DFT results

LAK ΔSCF on r2SCAN geometries gives an O atom (neighbours Zn at 1.96 Å (which has 5 O), In at 2.04 Å (5 O), In at 2.06 Å (6 O); 3.15 Å from the defect) at an O vacancy holding one H (charge -1; as H on metal; the missing O was bonded to 3 In; nearest metals In at 1.4 Å, In at 2.2 Å, In at 2.6 Å, In at 3.6 Å and Ga at 3.8 Å) in In-Ga-Zn oxide (amorphous, 4:1:1 metal atomic ratio) (remark: not checked against measurements; a learned potential made the glass; metals trap two of the electrons, and in HSE06 such forms are almost never as stable as charge +1; includes a lasting rearrangement of the glass; without the cell's charged background, about 0.2 eV higher per unit of positive charge) an O 1s core-level shift (CLS) from the mean O binding energy in the pristine film of -0.80 eV.

HSE06 ΔSCF predicts that an O atom (bonded to 2 Si at 1.61 to 1.63 Å with an angle of 137°; 4.7 Å from the defect's centre; 5.3 Å into the amorphous SiO2 from the interface at the C face (000-1) of 4H-SiC) at an O vacancy (charge 0; 2.5 Å into the amorphous SiO2 from the interface at the C face (000-1) of 4H-SiC) in a stack of SiO2 on the basal planes of 4H-SiC (remark: atoms' shifts narrowly missed their lab check; one small model of the interface) has an O 1s chemical shift from the average binding energy in the bulk-like region of the amorphous SiO2 in the absence of the defect of -0.09 eV.

r2SCAN ΔSCF on r2SCAN+rVV10 geometries gives an O atom (bonded to C and Ti; one of 2 alike) of intact adsorbed Ti(OiPr)4 on non-crystalline Al2O3 carrying 7.2 OH per nm² of surface (θ = 0.45 nm⁻²) (remark: not checked against measurements; one small patch, and a learned potential made the glass; the surface is metastable, as it has a lower form; a bond of the surface opens) an O 1s core-level shift (CLS) vs. O bonded to C and Ti in gas-phase Ti(OiPr)4 of 0.40 eV, an initial-state part of the O 1s shift (relative to O bonded to C and Ti in gaseous Ti(OiPr)4) of 1.22 eV and a final-state (screening) part of the O 1s shift (relative to O bonded to C and Ti in gaseous Ti(OiPr)4) of -0.82 eV.

HSE06 ΔSCF gives an O atom (bonded to 3 Al at 1.77 to 1.81 Å; 4.1 Å from the defect's centre; 4.4 Å into the amorphous Al2O3 from the interface at the C face (000-1) of 4H-SiC) at an O vacancy (charge +2; 2.1 Å into the amorphous Al2O3 from the interface at the C face (000-1) of 4H-SiC) in a stack of 4H-SiC(0001)/Al2O3 interface structure (remark: atoms' shifts narrowly missed their lab check; one small model of the interface; includes a wider rearrangement of the stack) a ΔBE (O 1s, same atom, with defect minus without) of 1.91 eV.

LAK ΔSCF on r2SCAN geometries predicts that an O atom (bonded to 1 Ti at 1.87 Å and 2 Hf at 2.07 to 2.27 Å; 2.0 Å from the defect's centre; 2.1 Å into the monoclinic HfO2(010) from the electrode's outer plane) at a Ti vacancy (in the electrode's outer plane) in a stack of TiN(001)/m-HfO2(010)/TiN(001) (+3.7 O/nm²) (remark: atoms' shifts narrowly missed their lab check; one small model of the interface; includes a wider rearrangement of the stack; atoms move off their sites; the shift's zero is unsure by a few tenths of an eV) has an O 1s binding energy minus its mean over atoms 3 to 5.5 Å from the metal in monoclinic HfO2(010) without the defect of 0.05 eV.

PBEsol ΔSCF on HSE06 geometries predicts that an O atom (bonded to 1 O at 1.46 Å, 2 Hf at 2.10 to 2.29 Å and 1 Zr at 2.21 Å; 2.5 Å from the defect's centre; 2.1 Å into the orthorhombic Hf0.5Zr0.5O2 from the interface) at an O vacancy with added 2 F (charge +2; 0.3 Å into the orthorhombic Hf0.5Zr0.5O2 from the interface) in a stack of o-Hf0.5Zr0.5O2(100) on a-SiO2 (remark: atoms' shifts narrowly missed their lab check; one small model of the interface; the alloy is an ordered stand-in; the defect has rebonded away from its first site; a final state kept from drawing electrons into an empty level) has a ΔBE (O 1s, same atom, with defect minus without) of 3.22 eV, an O 1s initial-state shift referenced to the same atom without the defect of 2.97 eV and a final-state term of ΔEB(O 1s) relative to the same atom in the defect-free model of 0.25 eV.

HSE06 ΔSCF on r2SCAN geometries gives the F_O-Va_Ti associate in rutile titanium dioxide (charge -3, atom: O with 2 Ti at 1.81 to 1.82 Å, 2.0 Å from the defect) (remark: such values missed their lab check) an O 1s XPS chemical shift relative to the defect-free host of -0.28 eV.

HSE06 ΔSCF on r2SCAN geometries predicts that an O atom (neighbours Ga at 1.82 Å (which has 4 O), Ga at 1.86 Å (4 O), In at 2.42 Å (5 O); 2.65 Å from the defect) at an O vacancy holding one H (charge -1; as H on metal; the missing O was bonded to 2 In, 1 Ga and 1 Zn; nearest metals Zn at 1.9 Å, In at 2.3 Å, In at 2.3 Å, Ga at 2.5 Å and In at 3.4 Å) in amorphous In-Ga-Zn oxide (In:Ga:Zn = 1:2:1) (remark: not checked against measurements; a learned potential made the glass; it may ionize in a larger cell; metals trap two of the electrons, and in HSE06 such forms are almost never as stable as charge +1; without the cell's charged background, about 0.2 eV higher per unit of positive charge) has an O 1s core-level shift (CLS) from the mean O binding energy in the pristine film of -0.43 eV.

HSE06 ΔSCF on r2SCAN geometries predicts that an O atom (neighbours Ga at 1.85 Å (which has 4 O), Ga at 1.88 Å (5 O), In at 2.21 Å (5 O); 3.9 Å from the defect) at an O vacancy (charge +2; the missing O was bonded to 2 In and 1 Ga; nearest metals In at 2.1 Å, In at 2.7 Å, Ga at 3.0 Å, Ga at 3.0 Å and Ga at 3.2 Å) in amorphous In-Ga-O with In:Ga = 1:1 (remark: not checked against measurements; a learned potential made the glass; includes a lasting rearrangement of the glass; without the cell's charged background, about 0.2 eV higher per unit of positive charge) has an O 1s core-level shift (CLS) from the mean O binding energy in the pristine film of -0.03 eV.

HSE06 ΔSCF on r2SCAN+rVV10 geometries gives a surface O atom (bonded to 5 La; 3.3 Å below the adsorbate-free surface's top heavy atom) beside reacted XeF2 (split into Xe (with no bond to the surface) and 2 × F (on La)) on (0001) face of hexagonal-phase La2O3 after hydroxylation, with OH at an areal density of 10.0 nm⁻² (θ = 0.83 nm⁻²) (remark: its lab check passed, but had no case like this; one of several forms of this termination; the surface is metastable, as it has a lower form; the substrate's O line converged slowly; other products may be lower; a little less sure, as it converged slowly) an O 1s chemical shift referenced to the substrate's own O 1s line of -0.27 eV.

LAK ΔSCF on r2SCAN geometries predicts that an O atom (neighbours Zn at 1.96 Å (which has 4 O), Zn at 1.97 Å (3 O), Zn at 2.06 Å (5 O), In at 2.18 Å (4 O); 2.49 Å from the defect) at an O vacancy holding one H (charge -1; as H on metal; the missing O was bonded to 1 In and 3 Zn; nearest metals In at 1.7 Å, Zn at 1.9 Å, Zn at 2.0 Å, Zn at 2.2 Å and Zn at 3.1 Å) in amorphous In-Zn-O with In:Zn = 1:3 (remark: not checked against measurements; a learned potential made the glass; it may ionize in a larger cell; metals trap two of the electrons, and in HSE06 such forms are almost never as stable as charge +1; without the cell's charged background, about 0.2 eV higher per unit of positive charge) has an O 1s core-level shift (CLS) from the mean O binding energy in the pristine film of -0.38 eV.

r2SCAN ΔSCF predicts that an O atom (bonded to 1 Al at 1.82 Å and 2 Hf at 2.06 to 2.10 Å; bonded to the added Al; 1.8 Å into the monoclinic HfO2(001) from the electrode's outer plane) at Al on Ti's site (in the electrode's outer plane) in a stack of monoclinic HfO2(001) between Ti3AlC(001) electrodes (remark: atoms' shifts narrowly missed their lab check; one small model of the interface; the stack's own moments are left out; the shift's zero is unsure by a few tenths of an eV) has an O 1s binding energy minus its mean over atoms 3 to 5.5 Å from the metal in monoclinic HfO2(001) without the defect of -0.65 eV.

HSE06 ΔSCF on r2SCAN geometries gives an O atom (neighbours Ga at 1.93 Å (which has 4 O), Ga at 1.94 Å (4 O), In at 2.33 Å (5 O), In at 2.41 Å (5 O); 2.8 Å from the defect) at an O vacancy (charge +2; the missing O was bonded to 3 Ga; nearest metals Ga at 1.7 Å, Ga at 2.3 Å, Ga at 2.3 Å, Ga at 3.4 Å and Ga at 3.6 Å) in In-Ga-Zn oxide (amorphous, 1:4:1 metal atomic ratio) (remark: not checked against measurements; a learned potential made the glass; without the cell's charged background, about 0.2 eV higher per unit of positive charge) an O 1s core-level shift (CLS) from the mean O binding energy in the pristine film of 0.72 eV.

r2SCAN ΔSCF gives an O atom (of a hydroxyl; neighbours Zn at 2.10 Å (which has 4 O), In at 2.24 Å (6 O), In at 2.30 Å (6 O); H at 0.984 Å; 0.98 Å from the defect) at interstitial H (charge +1; as a hydroxyl; nearest metals Zn at 2.4 Å, Zn at 2.4 Å, In at 2.5 Å, In at 2.6 Å and In at 2.7 Å) in In-Ga-Zn oxide (amorphous, 2:1:3 metal atomic ratio) (remark: a learned potential made the glass; without the cell's charged background, about 0.2 eV higher per unit of positive charge) an O 1s core-level shift (CLS) from the mean O binding energy in the pristine film of 1.43 eV.

HSE06 ΔSCF gives an O atom (bonded to 1 Fe at 2.07 Å and 3 In at 2.16 to 2.20 Å; bonded to the added Fe; 5.1 Å into the bixbyite In2O3 from the interface) at Fe on In's site with added H (charge +1; spin moment 5 μB; 3.8 Å into the bixbyite In2O3 from the interface) in a stack of a-Al2O3/bixbyite In2O3(001) (remark: atoms' shifts narrowly missed their lab check; one small model of the interface; the mean of any spin-split line) a core-level O 1s binding-energy shift (relative to the mean line inside the bixbyite In2O3 without the defect) of 0.54 eV.

r2SCAN ΔSCF on HSE06 geometries predicts that an O atom (bonded to 3 Al at 1.84 to 1.95 Å; 2.7 Å from the defect's centre; 3.2 Å into the amorphous Al2O3 from the interface at the Ga face (0001) of GaN) at an O vacancy (charge +2; 1.1 Å into the amorphous Al2O3 from the interface at the Ga face (0001) of GaN) in a stack of Al2O3-on-GaN heterostructure with (0001) substrate orientation (remark: atoms' shifts narrowly missed their lab check; one small model of the interface; the glass has partly ordered; includes a wider rearrangement of the stack) has a ΔBE (O 1s, same atom, with defect minus without) of 0.71 eV.

HSE06 ΔSCF on r2SCAN geometries predicts that an O atom (neighbours Zn at 1.99 Å (which has 4 O), Zn at 2.02 Å (3 O), In at 2.08 Å (4 O), Zn at 2.20 Å (4 O); 2.52 Å from the defect) at an O vacancy holding one H (charge +1; as H on metal; the missing O was bonded to 1 In and 3 Zn; nearest metals Zn at 1.7 Å, In at 1.9 Å, Zn at 2.2 Å, Zn at 2.7 Å and In at 3.3 Å) in amorphous In-Zn-O with In:Zn = 1:2 (remark: not checked against measurements; a learned potential made the glass; without the cell's charged background, about 0.2 eV higher per unit of positive charge) has an O 1s core-level shift (CLS) from the mean O binding energy in the pristine film of 0.38 eV.

PBEsol ΔSCF on HSE06 geometries gives an O atom (bonded to 1 Si at 1.62 Å and 1 Hf at 1.96 Å with an angle of 141°; 3.8 Å from the defect's centre; 0.7 Å into the amorphous SiO2 from the interface) at interstitial O (charge -2; 1.1 Å into the amorphous HfO2 from the interface) in a stack of amorphous HfO2 on amorphous SiO2 (remark: atoms' shifts narrowly missed their lab check; one small model of the interface) a ΔBE (O 1s, same atom, with defect minus without) of -0.53 eV, an O 1s initial-state shift referenced to the same atom without the defect of -0.57 eV and a final-state term of ΔEB(O 1s) relative to the same atom in the defect-free model of 0.04 eV.

LAK ΔSCF on r2SCAN geometries gives an O atom (bonded to 1 W at 2.00 Å and 2 Zr at 2.09 to 2.12 Å; 3.4 Å from the defect's centre; 2.1 Å into the orthorhombic Hf0.5Zr0.5O2 from the electrode's outer plane that the polarization points towards) at C on O's site (in the electrode's outer plane that the polarization points towards) in a stack of orthorhombic Hf0.5Zr0.5O2 sandwiched between W(001) electrodes with 6.0 additional O atoms/nm² (remark: atoms' shifts narrowly missed their lab check; one small model of the interface; the stack has a lower, rebuilt form; atoms move off their sites; the shift's zero is unsure by a few tenths of an eV) a ΔEB(O 1s) relative to the mean defect-free o-Hf0.5Zr0.5O2 line at 3–5.5 Å from the metal of 0.05 eV.

PBEsol ΔSCF on r2SCAN geometries gives an added O atom (bonded to 6 Ti at 2.17 to 2.21 Å; 4.3 Å into the electrode from the electrode's outer plane) at O on N's site (4.3 Å into the electrode from the electrode's outer plane) in a stack of TiN(001)/a-Al2O3/TiN(001) stack with 5.2 extra O atoms per nm² (remark: atoms' shifts narrowly missed their lab check; one small model of the interface; the stack has a lower, rebuilt form; the shift's zero is unsure by a few tenths of an eV; includes this model's interface dipole) an O 1s XPS chemical shift from the mean binding energy 3–5.5 Å from the metal electrode in defect-free amorphous Al2O3 of 0.75 eV, an initial-state component of the O 1s CLS vs. the mean line in defect-free a-Al2O3 at 3–5.5 Å from the metal of 2.44 eV and a final-state binding-energy shift ΔE_final of O 1s w.r.t. the site average in pristine a-Al2O3 at a distance of 3 to 5.5 Å from the metal of -1.69 eV.

HSE06 ΔSCF gives an O atom (bonded to 2 Si at 1.63 to 1.66 Å with an angle of 130°; 3.4 Å from the defect's centre; 0.8 Å into the amorphous SiO2 from the interface) at a Si dangling bond (backed by three Si) (charge 0; spin moment 1 μB; 0.8 Å into the Si0.75Ge0.25 from the interface) in a stack of SiO2 on Si0.75Ge0.25(001) biaxially strained to the Si lattice constant (remark: atoms' shifts narrowly missed their lab check; one small model of the interface; the alloy is an ordered stand-in; the mean of any spin-split line) an O 1s chemical shift from the average binding energy in the bulk-like region of the amorphous SiO2 in the absence of the defect of -1.12 eV.

HSE06 ΔSCF on r2SCAN+rVV10 geometries gives an O atom (in C4H10InO3; bonded to O and In; accepting an H bond from O) of the adsorbed product of the step O-InEt2* + O3 → O-InEt(OOOEt)* (earlier: InEt3 binds at O-H and loses Et as C2H6) on (101) face of alpha-cristobalite SiO2 carrying 4.9 hydroxyls per square nanometre as single silanols (θ = 0.61 nm⁻²) (remark: not checked against measurements; the product may have lower forms) an O 1s core-level shift with respect to O bound to another O in gaseous O3 of -3.89 eV.

r2SCAN ΔSCF gives the Va_Si-H_i associate in zirconium silicate (I4_1/amd, no. 141) (charge -3, atom: O with 1 H at 0.98 Å and 2 Zr at 2.05 to 2.18 Å, 1.0 Å from the defect) (remark: such values missed their lab check) an O 1s XPS chemical shift relative to the defect-free host of -1.06 eV, an initial-state component of the oxygen 1s XPS chemical shift, referenced to the defect-free host of -1.13 eV and a screening contribution to the O 1s binding-energy shift with respect to the pristine crystal of 0.07 eV.

r2SCAN ΔSCF on HSE06 geometries predicts that an O atom (bonded to 3 Zr at 2.06 to 2.11 Å; 3.5 Å from the defect's centre; 4.9 Å into the amorphous ZrO2 from the interface) at interstitial H (charge +1; 5.1 Å into the amorphous ZrO2 from the interface) in a stack of amorphous ZrO2 on amorphous Al2O3 (remark: atoms' shifts narrowly missed their lab check; one small model of the interface; includes a wider rearrangement of the stack) has a ΔBE (O 1s, same atom, with defect minus without) of 0.04 eV.

PBEsol ΔSCF on HSE06 geometries predicts that an O atom (bonded to 1 H at 0.97 Å, 1 Zn at 2.15 Å and 2 In at 2.30 to 2.40 Å; bonded to the added H; 6.9 Å into the amorphous InGaZnO4 from the other interface) at an O vacancy with added 2 H (charge +2; 6.8 Å into the amorphous InGaZnO4 from the interface) in a stack of amorphous Al2O3 on an amorphous InGaZnO4 substrate (remark: atoms' shifts narrowly missed their lab check; one small model of the interface; includes a wider rearrangement of the stack; atoms move off their sites) has a ΔBE (O 1s, same atom, with defect minus without) of 2.01 eV, an O 1s initial-state shift referenced to the same atom without the defect of 1.44 eV and a final-state term of ΔEB(O 1s) relative to the same atom in the defect-free model of 0.57 eV.

HSE06 ΔSCF on r2SCAN+rVV10 geometries predicts that an O atom (in HO2; bonded to O, and to S of the surface) of reacted O3 (split into HO2 (with H from the slab, on S) and HOS (with SH from the slab, on Zn)) on zinc-blende ZnS(110) surface with one H2S for every top-layer Zn, a third of them dissociated into SH and H (θ = 0.82 nm⁻²) (remark: not checked against measurements; the surface is metastable, as it has a lower form; other products may be lower; less sure, as electrons probably drifted into a level that the hole pulls down) has an O 1s core-level shift with respect to O bound to another O in gaseous O3 of -2.18 eV.

HSE06 ΔSCF predicts that an O atom (bonded to 2 Si at 1.60 Å with an angle of 153°; 2.3 Å from the defect's centre; 1.9 Å into the amorphous SiO2 from the SiO2/HfO2 interface nearest the channel's lower face) at interstitial H (charge -1; 0.6 Å into the amorphous SiO2 from the SiO2/HfO2 interface nearest the channel's lower face) in a stack of HfO2/SiO2 on a (110)-oriented silicon substrate (remark: atoms' shifts narrowly missed their lab check; one small model of the interface) has an O 1s core-level shift relative to the mean binding energy inside the defect-free amorphous SiO2 on the channel's upper face of -0.62 eV.

r2SCAN ΔSCF on HSE06 geometries predicts that an added O atom (bonded to 2 Si at 1.64 to 1.65 Å with an angle of 135°; 1.7 Å into the Si from the interface) at a regular Si-Si bond with added O (charge 0; 1.5 Å into the Si from the interface) in a stack of Si(001)–SiO2 interface model 3 (remark: atoms' shifts narrowly missed their lab check; one small model of the interface; includes this model's interface dipole) has an O 1s chemical shift from the average binding energy in the bulk-like region of the amorphous SiO2 in the absence of the defect of -1.19 eV.

LAK ΔSCF on r2SCAN geometries gives an O atom (bonded to 1 Al at 1.82 Å, 1 Hf at 2.05 Å and 1 W at 2.12 Å; bonded to the added Al; 1.3 Å outside the electrode's outer plane) at Al on W's site (in the electrode's outer plane) in a stack of amorphous HfO2 between W(110) electrodes with 6.2 more O per nm² (remark: atoms' shifts narrowly missed their lab check; one small model of the interface; the stack has a lower, rebuilt form; the shift's zero is unsure by a few tenths of an eV) an O 1s XPS chemical shift from the mean binding energy 3–5.5 Å from the metal electrode in defect-free amorphous HfO2 of -0.72 eV.

HSE06 ΔSCF on HSE06+D3(BJ) geometries predicts that an O atom (bonded to 3 Hf at 1.98 to 2.15 Å; 5.1 Å from the defect's centre; 3.3 Å into the amorphous HfO2 from the interface) at a Se vacancy with added 2 F (charge 0; 1.3 Å into the monolayer WSe2 from the interface) in a stack of amorphous HfO2 on monolayer WSe2 (remark: atoms' shifts narrowly missed their lab check; one small model of the interface) has an O 1s chemical shift from the average binding energy in the bulk-like region of the amorphous HfO2 in the absence of the defect of -0.03 eV.

HSE06 ΔSCF gives an O atom (bonded to 1 H at 1.00 Å, 2 Zn at 2.04 to 2.05 Å and 1 In at 2.14 Å; bonded to the added H; 2.2 Å into the amorphous InGaZn4O7 from the interface) at an O vacancy with added 2 H (charge +4; 2.0 Å into the amorphous InGaZn4O7 from the interface) in a stack of amorphous HfO2 on an amorphous InGaZn4O7 substrate (remark: atoms' shifts narrowly missed their lab check; one small model of the interface; includes a wider rearrangement of the stack; the passivant doesn't stay bonded at the defect) a ΔBE (O 1s, same atom, with defect minus without) of 2.51 eV.

r2SCAN ΔSCF predicts that an O atom (neighbours In at 2.07 Å (which has 5 O), In at 2.07 Å (5 O), In at 2.09 Å (6 O)) in amorphous In-Ga-O with In:Ga = 2:1 (undefected host, quenched structure no. 6) (remark: not checked against measurements; a learned potential made the glass) has an O 1s core-level shift (CLS) from the mean O binding energy in the pristine film of -0.44 eV.